Simulation summary

When SrCa2Se3 [P-3m1] is calculated with r2SCAN with spin–orbit coupling, the valence-band spin-orbit splitting ΔSO is 0.40 eV, the spin-splitting energy ΔE (VB) is 0.00 meV, the linear-in-k valence-band spin-splitting parameter is 0.00 eV Å, the spin splitting ΔCB is 0.00 meV and the linear spin-splitting coefficient of the conduction band is 0.00 eV Å. We ran r2SCAN with spin–orbit coupling on Zr6CBr12 [R-3] and found that its spin-splitting energy ΔE (VB) is 0.00 meV, its linear-in-k valence-band spin-splitting parameter is 0.00 eV Å, its spin splitting ΔCB is 0.00 meV and its linear spin-splitting coefficient of the conduction band is 0.00 eV Å. We ran r²SCAN on La2Au3Zn4In [P-4m2] and found that its E_f is -0.59 eV per atom. We ran r²SCAN on strontium tetraborate [Pmn21] and found that its elastic stiffness constant C11 is 305 GPa, its elastic stiffness constant C12 is 84.0 GPa, its elastic stiffness constant C13 is 66.3 GPa, its elastic stiffness constant C22 is 351 GPa, its elastic stiffness constant C23 is 55.7 GPa and its elastic stiffness constant C33 is 376 GPa. We ran r2SCAN+U on VSb(PO4)2 [P21/m] and found that its elastic stiffness constant C11 is 77.2 GPa, its elastic stiffness constant C12 is 14.5 GPa, its elastic stiffness constant C13 is 49.3 GPa, its elastic stiffness constant C22 is 106 GPa, its elastic stiffness constant C23 is 32.9 GPa and its elastic stiffness constant C33 is 161 GPa. When BiCu6O8 [Fm-3m] is calculated with r2SCAN+U, the modulus of the oxygen nuclear quadrupole coupling e²Qq/h is 2.87 MHz and the highest O NQR frequency is 0.846 MHz. When EuZn2Ge2 [P4/nmm] is calculated with r²SCAN, the ρλ along the worst axis is 303 ×10⁻¹⁶ Ω m². We ran r²SCAN on NbSn2 [P6222] and found that its interband ε2 at 0.5 eV is 24, its interband ε2 at 0.75 eV is 20, its interband ε2 at 1 eV is 21, its interband ε2 at 1.25 eV is 20, its interband ε2 at 1.5 eV is 30 and its interband ε2 at 2 eV is 28. When HfTiNbAu [P4mm] is calculated with r²SCAN, the zz component of the Hf electric-field-gradient tensor in its principal axis system is 8.31 ×10²¹ V/m², the (Vxx − Vyy)/Vzz at the Hf site is 0.00, the modulus of the hafnium nuclear quadrupole coupling e²Qq/h is 677 MHz, the highest Hf NQR frequency is 145 MHz, the zz component of the Ti electric-field-gradient tensor in its principal axis system is 1.89 ×10²¹ V/m² and the (Vxx − Vyy)/Vzz at the Ti site is 0.00. We ran r²SCAN on BaCu(CO3)2 [P-1] and found that its elastic stiffness constant C24 is 15.6 GPa, its elastic stiffness constant C25 is 17.4 GPa, its elastic stiffness constant C26 is 15.3 GPa, its elastic stiffness constant C34 is 12.8 GPa, its elastic stiffness constant C35 is 11.3 GPa and its elastic stiffness constant C36 is 6.9 GPa. We ran HSE06 on Ba3ZnFe2O9 [P-3m1] and found that its theoretical energy gap is 0.00 eV. When ordered Hf1.5Ti0.5CSe [P3m1] is calculated with r²SCAN (remark: metallic, and in good metals electrons carry most of the heat), the B/G is 1.39, the longitudinal elastic wave velocity (vl) is 5.61 km/s, the shear sound velocity is 3.40 km/s, the Debye sound velocity vD is 3.76 km/s, the Debye characteristic temperature is 451 K and the amorphous limit of the lattice thermal conductivity is 1.1 W/m·K.